Simulation summary

At the HSE06 level, F on O's site in amorphous Ga-Zn oxide (Ga:Zn = 2:1) (at an O site originally bonded to Ga at 1.82 Å, Ga at 1.84 Å, Zn at 1.95 Å) (remark: a learned potential made the glass; not checked against measurements; one site in one model; a lower form exists; includes a lasting rearrangement of the glass) shows a Fermi level, counted upwards from the conduction band minimum, at which the ion takes two electrons and parts into a neutral O vacancy and a distant ion (charge +1) of -0.24 eV.

At the HISS level, fluorine incorporated in place of oxygen in a low-density amorphous InGaZnO₄ network (mass density 4.75 g/cm³) (at an O site originally bonded to Ga at 1.82 Å, In at 2.06 Å, In at 2.11 Å) (remark: a learned potential made the glass; not checked against measurements; one site in one model) shows a Fermi level, counted upwards from the conduction band minimum, at which the ion takes two electrons and parts into a neutral O vacancy and a distant ion (charge +1) of 0.05 eV.